Simulation summary

orthorhombic Pd₄Ni₂Ge₃ (Amm2, orthorhombic), under biaxial strain of +1% in the (001) plane by DFT-r2SCAN -> atomic volume 14.2 Å³ per atom
rhombohedral In₇P₂As₄Sb (R3m, rhombohedral) by DFT-PBEsol -> atomic volume 28.3 Å³ per atom
rhombohedral Pd₄Pt₃ (R3, rhombohedral) by PET-OMat-S (machine-learned potential) -> atomic volume 15.4 Å³ per atom
C7H6FN3O4S2 (P1), +1.2% biaxial strain in the (001) plane by HSE06+D3 -> atomic volume 11.3 Å³ per atom
tetragonal Pd₂CaGeSi (P4/nmm, tetragonal) by MACE-MPA-0 (machine-learned potential) -> atomic volume 18.5 Å³ per atom
hexagonal Kr (krypton) (P6₃/mmc, hexagonal) by HSE06+D3 -> atomic volume 55.6 Å³ per atom
tetragonal Hf₃SiO₈ (I4̄2m, tetragonal) by DFT-r2SCAN -> atomic volume 10.6 Å³ per atom
monoclinic TaLaBa₂O₆ (C2/m, monoclinic), uniaxially strained by +0.5% along [100] by CHGNet 0.3.0 (machine-learned potential) -> atomic volume 16.6 Å³ per atom
monoclinic Sr₄Li₄As₃P (Pm, monoclinic), pressure: 2 GPa by PET-OMat-S (machine-learned potential) -> atomic volume 22.0 Å³ per atom
tetragonal Al₂RhFe (P4/mmm, tetragonal) by SCAN+rVV10 (remark: doubtful) -> atomic volume 12.5 Å³ per atom
trigonal Nb₃ScC₂P₂ (P3m1, trigonal) by DFT-HSE06 -> atomic volume 13.7 Å³ per atom
tetragonal AlInAuCuTe₄ (I4̄, tetragonal), under biaxial strain of -1.6% in the (110) plane by HISS -> atomic volume 29.3 Å³ per atom